AM05 predicts that a neutral V_{N} center in HfZr3CN3 (No. 221) (periodic cell with 32 atoms) has a DOS near E_F (about ±0.4 eV) of 0.314 states/eV per atom.